First-principles data

compound & space group & functional & max. abs. magnetic moment per Ta atom (within atomic spheres) [μ_B] \\
\hline
ScTa$_{2}$(P$_{2}$O$_{7}$)$_{3}$ & #14 & HSE06 & 0.20 \\